Computed values

tetragonal AlPt$_8$ (space group No. 139), temperature: 1000 | self-consistent phonons (a learned potential corrected by r2SCAN, on DFT's structure as the potential relaxed it when warm) | lowest static frequency in the superlattice at 1000 K by SCPH in a potential corrected to r2SCAN 31 cm⁻¹ | static frequency of the softest mode that doubles the cell at 1000 K by SCPH in a potential corrected to r2SCAN 42 cm⁻¹ | static frequency of the lowest optical mode at Γ at 1000 K by SCPH in a potential corrected to r2SCAN 75 cm⁻¹ | anharmonicity σ, with zero-point motion, at 1000 K by SCPH in a potential corrected to r2SCAN 0.38 | volume at 1000 K by SCPH in a potential corrected to r2SCAN 15.49 Å³ per atom | vibrational free energy at 1000 K by SCPH in a potential corrected to r2SCAN -450.6 meV per atom